Calculated properties

r2SCAN run on TlOCN (Ima2) finished: largest principal effective mass of holes = 1.34 m0, VB1–VB2 splitting at the VBM = 1.26 eV, smallest vertical gap to the next band up among states near the conduction band edge = 0.58 eV, closest approach in energy of the top valence band to the next lower band around the VBM = 1.06 eV
r²SCAN+rVV10 run on LiNa2PO4 (I-4) finished: mean atomic volume = 11.3 Å3/atom
r2SCAN run on TaDyN2 (P63/mmc) (remark: 4f moments left out) finished: magnetization M = 0.00 μB per atom
r2SCAN run on zircon-type ScAsO4 (I41/amd) finished: theoretical density = 4.41 g/cm^3, E_compound − E_competing phases = -117 meV/atom, cohesive energy (E_coh) = 5.51 eV/atom
an independent-particle absorption spectrum (r²SCAN+rVV10, shifted to HSE06's gap) run on BeAgLiF4 (I-4) (remark: by direct transitions alone, 0.69 eV above the indirect gap) finished: absorption onset (α = 1 μm⁻¹) = 5.65 eV
PBEsol, harmonic run on PbInSrH (P3m1), element: Sr finished: one-dimensional root mean square displacement of strontium atoms at 298 K (PBEsol) = 0.160 Å
r²SCAN+rVV10 run on WO2F2 (Fmm2) finished: formation enthalpy = -2.64 eV/atom
PET-OMAD, harmonic (on a structure that the potential relaxed and DFT didn't) run on In2CaTe4 (I-4), element: In finished: MLIP-predicted lowest ω_opt(Γ) (< 0 if imaginary) = 48 cm-1, highest Γ-point phonon frequency without LO-TO splitting (machine-learning potential) = 180 cm-1, lowest phonon frequency at cell-doubling wavevectors from a machine-learning potential (negative if imaginary) = -43 cm-1, MLIP minimum phonon frequency ω_min (negative if imaginary, otherwise 0) = -43 cm-1, highest phonon frequency from a machine-learned interatomic potential = 191 cm-1
r²SCAN+rVV10 run on Rb2ZrPdAs2 (P42/nmc) finished: mean atomic volume = 26.8 Å3/atom
Boltzmann equation in PET-MAD, on a structure that the potential relaxed and DFT didn't run on TiPN3 (Amm2), temperature: 300 finished: relative coherence contribution to the lattice thermal conductivity at 300 K (BTE, machine-learned potential) = 1 %, Γ_4ph/Γ_total of heat-carrying modes (300 K, BTE, ML potential) = 9 %, mean free path above which phonons carry half of the heat at 300 K (Boltzmann transport, machine-learned potential) = 22.9 nm
HSE06 run on AgO (P42/mmc) finished: formation enthalpy = 0.19 eV/atom [experiment: AgO (P21/c): formation enthalpy = -12 kJ/mol]
r²SCAN+U run on calcite-type iron borate (R-3c) finished: theoretical density = 4.23 g/cm^3, E_compound − E_competing phases = -28 meV/atom [experiment: density = 4.28 g/cm³ (trigonal, 298 K, X-ray density)]